InGaZnO4 in the amorphous phase, O atom (bonded to 2 Ga and 1 Zn; 3.92 Å from the defect) at interstitial H (charge -1; as a hydroxyl; nearest metals Zn at 2.4 Å, Ga at 2.5 Å, Ga at 2.7 Å, Zn at 2.9 Å and Zn at 2.9 Å) by r2SCAN (remark: not checked against measurements; a learned potential made the glass; it may ionize in a larger cell; metals trap two of the electrons, and in HSE06 such forms are almost never as stable as charge +1; without the cell's charged background, about 0.2 eV higher per unit of positive charge; with the core hole its sign may differ) -> O 1s XPS binding energy shift (initial-state approximation) referenced to the mean of all O sites in the defect-free film 0.15 eV, O 1s binding energy shift in the initial-state approximation, relative to the same atom without the defect -0.22 eV